Calculated properties

crystal, system, functional, remark, result
amorphous In-Ga-Zn oxide (In:Ga:Zn = 1:1:2), "Ga atom (neighbours O at 1.82, 1.85, 1.85 and 1.89 Å; nearest metal Zn at 2.97 Å), defect-free, quenched sample 2", LAK ΔSCF on r2SCAN geometries, not checked against measurements; a learned potential made the glass, core-level Ga 2p binding-energy shift (relative to its element's mean in the defect-free film) -0.09 eV
amorphous InGaZnO4 of low density (5.53 g/cm³), "Ga atom (with a share of the trapped electrons; neighbours O at 1.92, 1.92 and 1.96 Å; nearest metal Zn at 2.51 Å; 1.74 Å from the defect) at an O vacancy (charge 0; the missing O was bonded to 1 In, 2 Ga and 1 Zn; nearest metals Zn at 1.5 Å, Ga at 1.7 Å, Ga at 2.3 Å, In at 2.4 Å and Ga at 3.7 Å)", r2SCAN ΔSCF, not checked against measurements; a learned potential made the glass, core-level Ga 2p binding-energy shift (relative to its element's mean in the defect-free film) -0.22 eV
"In-Ga-Zn oxide (amorphous, 1:3:2 metal atomic ratio)", "Ga atom (neighbours O at 1.85, 1.89, 1.97 and 2.20 Å; H at 1.71 Å; nearest metal Ga at 2.82 Å; 1.71 Å from the defect) at an O vacancy holding one H (charge +1; as H on metal; the missing O was bonded to 1 In, 1 Ga and 1 Zn; nearest metals Zn at 1.7 Å, Ga at 2.0 Å, In at 2.6 Å, Ga at 3.1 Å and Ga at 3.2 Å)", r2SCAN ΔSCF, "not checked against measurements; a learned potential made the glass; without the cell's charged background, about 0.2 eV higher per unit of positive charge", core-level Ga 2p binding-energy shift (relative to its element's mean in the defect-free film) 0.41 eV
amorphous Ga₂O₃, "Ga atom (with a share of the trapped electrons; neighbours O at 1.91, 2.03, 2.05 and 2.11 Å; nearest metal Ga at 2.41 Å; 4.09 Å from the defect) at interstitial H (charge -1; as a hydroxyl; nearest metals Ga at 2.5 Å, Ga at 2.6 Å, Ga at 2.6 Å, Ga at 2.7 Å and Ga at 3.0 Å)", HSE06 ΔSCF on r2SCAN geometries, "not checked against measurements; a learned potential made the glass; metals trap two of the electrons, and in HSE06 such forms are almost never as stable as charge +1; without the cell's charged background, about 0.2 eV higher per unit of positive charge", core-level Ga 2p binding-energy shift (relative to its element's mean in the defect-free film) -0.43 eV
amorphous indium-gallium oxide (3:1 In:Ga), "Ga atom (neighbours O at 1.79, 1.84, 1.85 and 1.91 Å; nearest metal In at 2.98 Å), quenched sample no. 2, free of defects", LAK ΔSCF on r2SCAN geometries, not checked against measurements; a learned potential made the glass, core-level Ga 2p binding-energy shift (relative to its element's mean in the defect-free film) -0.19 eV
amorphous HfO2 on amorphous InGaZnO4, Ga atom (bonded to 4 O at 1.82 to 1.90 Å; 2.9 Å from the defect's centre; 6.9 Å into the amorphous InGaZnO4 from the interface) at an O vacancy (charge +2; 5.2 Å into the amorphous InGaZnO4 from the interface) in a stack, PBEsol ΔSCF on HSE06 geometries, atoms' shifts narrowly missed their lab check; one small model of the interface; includes a wider rearrangement of the stack; atoms move off their sites, core-level Ga 2p binding-energy shift (relative to the same atom without the defect) -0.15 eV; initial-state part of the Ga 2p shift (relative to the same atom without the defect) -0.14 eV; final-state (screening) part of the Ga 2p shift (relative to the same atom without the defect) -0.01 eV
wurtzite GaN, "defect pair of the nitrogen self-interstitial and a boron dopant on a gallium site, charge -1, atom: Ga with 5 N at 1.99 to 2.20 Å, 2.0 Å from the defect", PBEsol ΔSCF on r2SCAN geometries, "such values missed their lab check, which had only other elements", core-level Ga 2p binding-energy shift (relative to the perfect crystal) -0.78 eV
"In-Ga-Zn oxide (amorphous, 2:3:1 metal atomic ratio)", "Ga atom (with a share of the trapped electrons; neighbours O at 1.85, 1.91 and 1.95 Å; nearest metal In at 2.75 Å; 1.55 Å from the defect) at an O vacancy (charge 0; the missing O was bonded to 2 In, 1 Ga and 1 Zn; nearest metals Ga at 1.6 Å, In at 1.7 Å, Zn at 2.1 Å, In at 2.5 Å and In at 3.5 Å)", LAK ΔSCF on r2SCAN geometries, not checked against measurements; a learned potential made the glass, core-level Ga 2p binding-energy shift (relative to its element's mean in the defect-free film) -0.77 eV